| Crystal | Space group | System | Functional | Remark | Result |
|---|---|---|---|---|---|
| scission of surface-bound CHC into surface-bound CH and a carbon adatom on the Al termination of Al3Ti(110) | - | - | RPBE//rev-vdW-DF2 | not checked against measurements | reaction energy for separately adsorbed reactants and products 0.49 eV |
| low-density amorphous InGaZnO4 (4.75 g/cm³) | - | Ga atom (bonded to 4 O; 3.56 Å from the defect) at an O vacancy (charge +2; the missing O was bonded to 2 Ga and 1 Zn; nearest metals Ga at 2.5 Å, Ga at 2.9 Å, Zn at 3.0 Å, Ga at 3.6 Å and In at 3.8 Å) | HSE06 on r²SCAN geometries | such values missed their lab check; a learned potential made the glass; the sign means little, as η is near 1 | ⁷¹Ga quadrupole coupling C_Q (eQV_zz/h) -11.7 MHz |
| polar orthorhombic (Pca21) HfO2 with Y on 6.25% of the cation sites and compensating vacancies on 1.56% of the O sites | - | (111) film at 0% biaxial strain, one quasi-random Hf30Y2O63 cell, single domain, axis 1 the long one and 3 along the polarization as counted from fluorite | LDA | not checked against measurements | stiffness tensor element c11 407 GPa; stiffness tensor element c22 400 GPa; stiffness tensor element c33 393 GPa; stiffness tensor element c23 137 GPa; stiffness tensor element c13 134 GPa; stiffness tensor element c12 167 GPa |
| non-crystalline In–Ga–Zn oxide with [In]:[Ga]:[Zn] = 3:2:1 | - | Ga atom (bonded to 5 O; 3.46 Å from the defect) at an O vacancy holding one H (charge -1; as H on metal; the missing O was bonded to 2 In and 2 Ga; nearest metals In at 2.0 Å, In at 2.3 Å, Ga at 2.3 Å, Ga at 2.3 Å and In at 2.9 Å) | r²SCAN | not checked against measurements; a learned potential made the glass; it may ionize in a larger cell; metals trap two of the electrons, and in HSE06 such forms are almost never as stable as charge +1; without the cell's charged background, about 0.2 eV higher per unit of positive charge; with the core hole its sign may differ | initial-state gallium 1s core-electron binding energy minus its mean value in the film without defects -0.25 eV; initial-state Ga 1s core-level binding energy shift relative to the same atom in the defect-free structure -0.07 eV |
| ligand-exchange pathway from GaF3 + TiCl4 to GaClF2 + TiCl3F in the gas phase | - | - | ωB97X-D3(BJ) | - | length of the newly formed Ga–Cl bond in the first product 2.09 Å; Ga–Cl Mayer bond order in the first product (new bond) 1.22; Hirshfeld atomic charge of gallium in product 1 0.72 e; Ti–F internuclear separation for the new bond in the second-listed product 1.73 Å; Ti-F Mayer BO (bond formed, product 2) 1.03; charge on the titanium centre in the second product by Hirshfeld partitioning 0.52 e |
| Pd on Ta(110) in pseudomorphic registry | - | - | RPBE | the same calculation in r2SCAN+rVV10 missed its lab check on wetting | binding energy per atom of the first monolayer relative to free atoms (positive = bound) 4.29 eV; energy cost per atom of placing the first monolayer in the second layer, with the substrate's top layer above it 1.04 eV |
| NH2/NH-terminated amorphous Si3N4 (4.3 NH2/nm², 4.3 NH/nm²) | - | MoO2Cl2 adsorbed on a full inhibitor layer of 1,2,4-triazole (bound by triazole + NH2* → C2H2N3* + NH3; 3.4 per nm²), slab cell with a surface area of 1.16 nm² | transition-state theory on rev-vdW-DF2//r²SCAN+rVV10 | not checked against measurements; one patch of a glass that a learned potential made; the slab has a lower form; with estimated vibrations | Arrhenius parameter E_a of molecular desorption at 400 °C 1.08 eV; 250 °C rate constant for desorption as the intact molecule, as log10(k/s⁻¹) 7.3; 400 °C rate constant for desorption as the intact molecule, as log10(k/s⁻¹) 9.7; 550 °C rate constant for desorption as the intact molecule, as log10(k/s⁻¹) 11.1 |
| wet-chemical oxidation of SiGe by aqueous H2O2 as modeled at the Ge-Ge bond of the GeH(GeH3)(SiH3)-GeH3 cluster | - | microsolvated by 3 additional waters, 1 mol/L etchant, concerted oxidation | LC-ωPBE-D3(BJ)/SMD//B3LYP-D4 | this method missed its lab check | ΔG(separated reactants → reactant complex) at 25 °C 25.5 kJ/mol; Gibbs energy of the transition state relative to the separated reactants (2 Ge-O bonds form, Ge-Ge breaks, O-O breaks and H transfer, 25 °C) 214.0 kJ/mol; G_rel of the product complex (25 °C, reference: infinitely separated reactants) -316.6 kJ/mol |
| orthorhombic NiSi | Pnma | V(Ni)–Nb(Ni), at the lowest point of the migration energy curve | GGA-PBEsol | a rival form or path lies close; not checked against measurements | relaxation volume 5.7 Å3 |
| shorted metal-ferroelectric-metal structure of Pca2_1 Hf0.5Zr0.5O2(001) with W(110) as top and bottom electrodes | - | thickness: 8 cation planes, alloy: ordered, electrodes: bcc W strained to the film, model: abrupt, single-domain, P reference: cubic fluorite, top interface: 1/2 added F per outermost cation | PBEsol on r²SCAN+rVV10 geometries | not checked against measurements | change in mean electron barrier of both interfaces on polarization reversal (P_up − P_down) 0.15 eV; energy of the up-polarized state relative to the down-polarized state -0.17 J m⁻² |
| AlSb | F-43m | Ti on Al's site | G0W0@r²SCAN + r²SCAN+rVV10 relaxation energies | spin-orbit coupling matters here, and is left out; less sure for a partly filled d or f shell; not converged with the cell's size; not checked against measurements | (1+/0) charge transition level above the VBM 0.71 eV |
| intermediate of the gas-phase reaction Hf(N(CH3)2)3Cp + cyclo[OSiH2OSiH2] → Hf(OSiH2OSiH2N(CH3)2)(N(CH3)2)2Cp | - | singlet, with both the old and the new bonds; second reactant: a molecular model of a siloxane ring of two Si; surface modeled: silica | r²SCAN-D4//ωB97X-D3(BJ) | not checked against measurements | ΔH(298 K) relative to separated reactants -111.3 kJ/mol |
| amorphous SiO2 with 4.1 OH per nm² | - | reaction O-H* + HfCl4 → O-HfCl3* + HCl at a full inhibitor layer of tris(dimethylamino)(methyl)silane (bound by SiMe(NMe2)3 + H* → SiC5H15N2* + C2H7N; 1.4 per nm²), 1.45 nm² cell, gas at 10 Pa | transition-state theory on r²SCAN+rVV10 | not checked against measurements; one patch of a glass that a learned potential made; the slab has a lower form; with estimated vibrations | Arrhenius activation energy at 250 °C, relative to the adsorbed state 0.75 eV; log10 of the prefactor of the reaction from the adsorbed state in s⁻¹ at 250 °C 13.1; log10 of the rate constant from the adsorbed state in s⁻¹ at 250 °C 5.9; base-10 logarithm of the reactive sticking coefficient, 250 °C -3.8 |
| non-crystalline In–Ga–Zn oxide with [In]:[Ga]:[Zn] = 2:1:1 | - | O atom (bonded to 3 In; 3.68 Å from the defect) at an O vacancy holding two H (charge +2; as one H on metal and a hydroxyl; the missing O was bonded to 3 In and 1 Zn; nearest metals Zn at 1.8 Å, In at 2.1 Å, In at 2.4 Å, In at 2.4 Å and Ga at 3.8 Å) | r²SCAN | such values missed their lab check; a learned potential made the glass | ¹⁷O quadrupole coupling C_Q (eQV_zz/h) 3.35 MHz; quadrupolar asymmetry parameter η_Q 0.63 |
| anatase-phase TiO2 in which 1 La and 1 Sb replace Ti atoms in a cell of 8 formula units | - | most stable configuration found, fully relaxed cell, P1 symmetry, ideal anatase axes with a ≤ b | GGA-PBEsol | the same calculation in PBEsol on the r2SCAN+rVV10 structure missed its lab check | optical dielectric constant along the a axis 5.68; ε^∞_bb 5.55; electronic (ion-clamped) permittivity along c 5.26 |
| GaAs | F-43m | Cd on Ga's site at the extrinsic stacking fault on (111), charge -1 | r²SCAN (VASP) | - | Bader charge of Cd at the site nearest the fault plane 0.5 e; minimum Cd–As separation for the site nearest the fault plane 2.579 Å; Cd off-site displacement (site nearest the fault plane) 0.01 Å; Q_Bader(Cd), far from the fault 0.5 e; d_min(Cd–As) far from the fault 2.578 Å; Cd off-site displacement (far from the fault plane) 0.01 Å |